Simulation summary

Crystal & Case & Method & Remark & Defect level (+1/0) above E$_{V}$ of 4H-SiC [eV] & +1/0 charge-transition level with respect to the 4H-SiC CBM, positive below it [eV] & (+1/0) charge transition level above the VBM of amorphous SiO$_{2}$ [eV] & Depth of the (+1/0) defect level below the conduction band edge of amorphous SiO$_{2}$ [eV] \\
\hline
C_Si near the interface of 4H-SiC(11-20) capped with nitrided SiO$_{2}$ & on the 4H-SiC side, 3.7 Å from interface 1, site with 4 C nearest neighbors & DFT-HSE06 & one site in one model; this method missed its lab check & 0.11 & 3.03 & 2.64 & 4.83 \\